Computed values

With DFT (PBEsol), we obtain for Al7As3Sb4 in R3m, rhombohedral a v_t (polycrystal) of 2.822 km s⁻¹ and a Debye temperature derived from elastic moduli of 314.2 K.
Calculations on CdPb3STe3 in Amm2, orthorhombic with DFT (PBEsol) yield a v_t (polycrystal) of 1.536 km s⁻¹ and a Debye temperature derived from elastic moduli of 161.2 K.
With DFT (PBEsol), we obtain for Ga3InN3As in Cm, monoclinic a v_t (polycrystal) of 2.884 km s⁻¹ and a Debye temperature derived from elastic moduli of 390.4 K.
With DFT (r2SCAN), we obtain for Cu2Au in Immm, orthorhombic a v_t (polycrystal) of 1.745 km s⁻¹ and a Debye temperature derived from elastic moduli of 246.0 K.
Calculations on Bi3Cu4Ag4Sb in P-43m, cubic with MACE-MPA-0 (machine-learned potential) yield a v_t (polycrystal) of 1.351 km s⁻¹ and a Debye temperature derived from elastic moduli of 163.6 K.
Calculations on Cd3LuY2 in P-3m1, trigonal with PET-OMat-S (machine-learned potential) yield a v_t (polycrystal) of 1.917 km s⁻¹ and a Debye temperature derived from elastic moduli of 215.4 K.
Calculations on Al3Se2S2 in C2/m, monoclinic with hybrid DFT (HSE06) yield a v_t (polycrystal) of 3.356 km s⁻¹ and a Debye temperature derived from elastic moduli of 415.7 K.
With PET-OMAD-S (machine-learned potential), we obtain for Rb2ScInI2Br4 in P-1 a v_t (polycrystal) of 1.063 km s⁻¹ and a Debye temperature derived from elastic moduli of 106.2 K.
With MACE-MPA-0 (machine-learned potential), we obtain for AuAgSr2AsPO8 in Amm2, orthorhombic a v_t (polycrystal) of 2.267 km s⁻¹ and a Debye temperature derived from elastic moduli of 305.4 K.
With BEEF-vdW, we obtain for Ca3Sr2BaAs6 in R32, rhombohedral a v_t (polycrystal) of 2.462 km s⁻¹ and a Debye temperature derived from elastic moduli of 259.9 K.
With DFT (PBEsol), we obtain for HfCu2Ba2SeS4 in C2/m, monoclinic a v_t (polycrystal) of 2.261 km s⁻¹ and a Debye temperature derived from elastic moduli of 267.5 K.
With PET-MAD-S 1.6 (machine-learned potential), we obtain for Ir4Cu5Pd in P2/m a v_t (polycrystal) of 2.608 km s⁻¹ and a Debye temperature derived from elastic moduli of 366.1 K.
With PET-OMAD-S (machine-learned potential), we obtain for Zr3Hf3As3PN2 in Cm, monoclinic a v_t (polycrystal) of 3.219 km s⁻¹ and a Debye temperature derived from elastic moduli of 418.2 K.
Calculations on Mg2CdTi3Ru3Ir3 in Imm2 with MACE-MPA-0 (machine-learned potential) yield a v_t (polycrystal) of 2.583 km s⁻¹ and a Debye temperature derived from elastic moduli of 348.4 K.
Calculations on Sr2BaBPO3 in P63mc, hexagonal with MACE-MPA-0 (machine-learned potential) yield a v_t (polycrystal) of 2.825 km s⁻¹ and a Debye temperature derived from elastic moduli of 343.3 K.
Calculations on Sc4Pt4Bi3Sb in P-43m with PET-OMAD-S (machine-learned potential) yield a v_t (polycrystal) of 2.138 km s⁻¹ and a Debye temperature derived from elastic moduli of 254.1 K.
Experimentally, Ga2O3 (C2/m) has a Debye temperature of 738 K. With DFT (r2SCAN), we obtain for Ga2O3 in R3m, rhombohedral a v_t (polycrystal) of 3.711 km s⁻¹ and a Debye temperature derived from elastic moduli of 569.7 K.
Calculations on NiCoHfSi2 in I-4m2, tetragonal with hybrid DFT (HSE06) yield a v_t (polycrystal) of 3.416 km s⁻¹ and a Debye temperature derived from elastic moduli of 474.6 K.
With DFT (PBEsol), we obtain for Cd3LiCsO4 in Cm, monoclinic a v_t (polycrystal) of 2.047 km s⁻¹ and a Debye temperature derived from elastic moduli of 273.1 K.
Calculations on RuNbTi3 in R3m, rhombohedral with PET-OMat-S (machine-learned potential) yield a v_t (polycrystal) of 2.691 km s⁻¹ and a Debye temperature derived from elastic moduli of 355.0 K.
With DFT (r2SCAN), we obtain for Al3Ga2Sb5 in Imm2, orthorhombic a v_t (polycrystal) of 2.659 km s⁻¹ and a Debye temperature derived from elastic moduli of 285.1 K.
With DFT (r2SCAN), we obtain for Ba2La2O5 in C2/m a v_t (polycrystal) of 2.364 km s⁻¹ and a Debye temperature derived from elastic moduli of 292.8 K.
With PET-MAD-S 1.6 (machine-learned potential), we obtain for Pd8ZrHf3 in Immm, orthorhombic a v_t (polycrystal) of 1.996 km s⁻¹ and a Debye temperature derived from elastic moduli of 260.9 K.
Calculations on Ga2AlCd3Ir6 in Cmmm, orthorhombic with PET-OMat-S (machine-learned potential) yield a v_t (polycrystal) of 2.328 km s⁻¹ and a Debye temperature derived from elastic moduli of 310.4 K.